According to HSE06 on r²SCAN geometries, an O atom (bonded to 2 In and 1 Ga; 3.53 Å from the defect) at an O vacancy holding two H (charge +2; as one H on metal and a hydroxyl; the missing O was bonded to 2 Ga and 1 Zn; nearest metals Ga at 1.8 Å, Ga at 1.9 Å, Zn at 2.1 Å, Ga at 2.5 Å and Ga at 3.7 Å) in amorphous InGaZnO_x (In/Ga/Zn molar ratio 2/1/1) (remark: such values missed their lab check; a learned potential made the glass) has a ¹⁷O quadrupole coupling C_Q (eQV_zz/h) of -3.11 MHz.

At the RPBE//r²SCAN+rVV10 level, the etch step (*N)2(*NH)SiF + CHF3(g) → (*N)2SiF2 + *NH(CHF2) (CHF3 breaking the Si-N back bond (to *NH)) on β-Si3N4(0001) surface with 6.0 NH2 and 6.0 NH groups per nm² (periodic surface cell, 1.50 nm² in area) (remark: not checked against measurements) shows a binding energy of the reactant on the surface before reaction (negative if bound) of 0.15 eV and an energy of reaction, separated reactants to product of 4.03 eV.

According to r²SCAN, H_i defect in amorphous In-Zn oxide, cation ratio In:Zn = 1:1 (+1 charge state, OH with O bonded to Zn×2 (1.96/2.05 Å) and In (2.25 Å), d(H···O) = 2.06 Å to the next O) (remark: a learned potential made the glass; this method's wavenumbers just missed their lab check) has a ν_O-H (harmonic) of 3535 cm⁻¹, an O–H distance of 0.976 Å and a Bader charge on H of 0.60 e.

According to GGA-PBEsol, Cl on N's site in BN (F-43m) (charge +1, 1 unpaired electron) (remark: rough, as a distortion around the defect is nearly unstable; rough, as it relaxed to another structure than r2SCAN's; that move may be an artifact of one k-point) has a spring constant for stretching between chlorine and the closest boron atom of 7.0 eV/Å² and a bond-stretching force constant between chlorine and each of its 2nd to 4th closest boron atoms of 1.9 eV/Å².

At the GGA-PBEsol level, Rh (Fm-3m) ((111)[11-2] shear with a fixed superimposed hydrostatic pressure of 4 GPa, other stresses relaxed to their hydrostatic values, stress and strain in excess of the hydrostatic preload) (remark: not checked against measurements) shows an ideal shear strength (first maximum of the true stress) of 14.5 GPa and an engineering shear strain at peak shear stress of 15.7 %.

According to r²SCAN, interstitial H near the interface of Al2O3 on GaN(0001) (1.3 Å into the GaN from interface 1, the Ga face, (0001), of GaN against Al2O3, bonded to 1 N at charge +1, bonded to 1 Ga at charge -1) (remark: one site in one model; one charge is only metastable; the H stays a proton, with its electrons on the stack's own atoms; the same calculation in HSE06 missed its lab check) has an Et − Ev (+1/0), GaN of 2.38 eV.

According to PBE0-D3(BJ)//ωB97X-D3(BJ), the gas-phase electron-impact dissociative ionization HfCl2(NH3) + e⁻ → NH3⁺ + HfCl2 + 2e⁻ (remark: not checked against measurements) has a thermodynamic threshold energy at 0 K of 10.90 eV.

According to GGA-PBEsol, NaSnS2 (R-3m) (r2SCAN structure) (remark: the lattice has imaginary phonons at 295 K in one or more functionals) has a ballistic conductance per unit area across the (0001) plane of 0.264 ×10¹⁵ S/m², a ballistic conductance per unit area across the (10-10) plane of 0.428 ×10¹⁵ S/m², a ballistic conductance per unit area across the (11-20) plane of 0.430 ×10¹⁵ S/m² and a ballistic conductance per unit area across the (10-11) plane of 0.421 ×10¹⁵ S/m².